W diffusion along the coincidence interface of Mo(001) with TiN(001), coincidence-site match of 8:9 surface cells, θ = 45°, TiN strain -0.7%, -0.7% / r2SCAN (remark: this method missed its lab check; an idealized interface) / migration barrier of the W_Mo–V_Mo complex in the [010] direction 2.02 eV / migration barrier of the W_Mo–V_Mo complex in the [-100] direction 2.02 eV / diffusion barrier of the W interstitial or interstitialcy along [010] 1.90 eV / diffusion barrier of the W interstitial or interstitialcy along [-100] 1.90 eV